With r²SCAN, we obtain for the monoclinic Ga₄Ru₃(001) surface in C2/m, #12 (14.3 Å film) a density of states within about 0.2 eV of the Fermi level of 0.747 states/eV per atom. With PBE, we obtain for the Cr3S4-type Ti₂FeS₄(001) surface in C2/m, #12 (15.8 Å film) a density of states within about 0.2 eV of the Fermi level of 0.682 states/eV per atom, a spin polarisation near the Fermi level of -57.47 % and a largest spin moment on one atom of 2.683 μB. Calculations on the tetragonal Pb₂SnCGe₂(100) surface in I4̄m2, #119 (4.2 Å film) with PBEsol (remark: doubtful) yield a density of states within about 0.2 eV of the Fermi level of 0.079 states/eV per atom. Calculations on the (110) surface of TiCu2Al in P4mm (8.3 Å film) with PBE yield a density of states within about 0.2 eV of the Fermi level of 0.888 states/eV per atom. With PBE, we obtain for the trigonal VSc₂N₃(101̄0) surface in P3̄m1, #164 (10.7 Å film) a density of states within about 0.2 eV of the Fermi level of 0.417 states/eV per atom. With WC, we obtain for a film, in (0001) orientation, of CuAg₂ (about 13 Å thick ({111} on the underlying cubic axes), with Au for the outermost Ag) a density of states within about 0.2 eV of the Fermi level of 0.289 states/eV per atom. With PBE, we obtain for the monoclinic PbAl(100) surface in C2/m, #12 (10.6 Å film) a density of states within about 0.2 eV of the Fermi level of 0.587 states/eV per atom. Calculations on a sheet of NbSSe in P63mc (2 layers) with MS2 yield a density of states within about 0.2 eV of the Fermi level of 0.862 states/eV per atom. With LDA, we obtain for the (001) surface of CoB in Pnma (3.9 Å film) a density of states within about 0.2 eV of the Fermi level of 1.094 states/eV per atom. Calculations on a film, in (110) orientation, of AlSc₂Mg (about 7 Å thick, with Ag for the outermost Mg) with PBE yield a density of states within about 0.2 eV of the Fermi level of 0.942 states/eV per atom. Calculations on the tetragonal Ag₂BaAs₂(100) surface in I4/mmm, #139 (6.7 Å film) with PBEsol yield a density of states within about 0.2 eV of the Fermi level of 0.445 states/eV per atom. With r2SCAN+D3(BJ)-ATM, we obtain for the orthorhombic CuAl₂(010) surface in Cmcm, #63 (5.8 Å film) a density of states within about 0.2 eV of the Fermi level of 0.430 states/eV per atom. Calculations on the (101) surface of MnSi2 in I4/mcm (9.0 Å film) with PBE (remark: doubtful) yield a density of states within about 0.2 eV of the Fermi level of 0.788 states/eV per atom. With r²SCAN, we obtain for rhombohedral ZnNiSe₂ in R3̄m, #166 a density of states within about 0.2 eV of the Fermi level of 0.669 states/eV per atom and a mean Fermi velocity of 4.705 10⁵ m/s. With PBE, we obtain for hcp Rh in P6₃/mmc, #194 a density of states within about 0.2 eV of the Fermi level of 1.742 states/eV per atom. With PBEsol, we obtain for orthorhombic ordered NiGe₀.₅Si₀.₅ in Pmm2, #25 a density of states within about 0.2 eV of the Fermi level of 0.321 states/eV per atom and a mean Fermi velocity of 5.725 10⁵ m/s. Calculations on the cubic ScB₁₂(001) surface (3.7 Å film) with PW91 yield a density of states within about 0.2 eV of the Fermi level of 0.398 states/eV per atom. With r²SCAN, we obtain for the (010) surface of TiW7 in Cmmm (4.5 Å film) (remark: doubtful) a density of states within about 0.2 eV of the Fermi level of 1.236 states/eV per atom. With r²SCAN, we obtain for the (11-20) surface of NbS in P-6m2 (8.2 Å film) a density of states within about 0.2 eV of the Fermi level of 0.783 states/eV per atom. Calculations on the monoclinic Ta₃GeSi₅(001) surface in C2, #5 (19.8 Å film) with PBEsol yield a density of states within about 0.2 eV of the Fermi level of 0.548 states/eV per atom. Calculations on the (10-11) surface of GeSb2Te4 in R-3m (3.7 Å film) with PBEsol yield a density of states within about 0.2 eV of the Fermi level of 0.526 states/eV per atom. With PBE, we obtain for the (11-20) surface of CrMoCN in P3m1 (5.6 Å film) (remark: doubtful) a density of states within about 0.2 eV of the Fermi level of 0.688 states/eV per atom. Calculations on the orthorhombic ZrSi₂(001) surface in Cmcm, #63 (7.3 Å film) with PBEsol yield a density of states within about 0.2 eV of the Fermi level of 0.393 states/eV per atom. With PBE, we obtain for a 2D form of hexagonal NbSeTe in P6₃mc, #186 (5 layers) a density of states within about 0.2 eV of the Fermi level of 1.006 states/eV per atom.